Computed values

| formula | case | method | remark | initial-state Ga 1s binding-energy shift (relative to its element's mean in the defect-free film) [eV] | initial-state Ga 1s binding-energy shift (relative to the same atom without the defect) [eV] |
|---|---|---|---|---|---|
| amorphous Ga2O3 | Ga atom (bonded to 5 O; 3.75 Å from the defect) at interstitial H (charge -1; as a hydroxyl; nearest metals Ga at 2.4 Å, Ga at 2.6 Å, Ga at 2.8 Å, Ga at 2.8 Å and Ga at 2.9 Å) | r2SCAN | not checked against measurements; a learned potential made the glass; metals trap two of the electrons; without the cell's charged background, about 0.2 eV higher per unit of positive charge; with the core hole its sign may differ | 0.33 | 0.11 |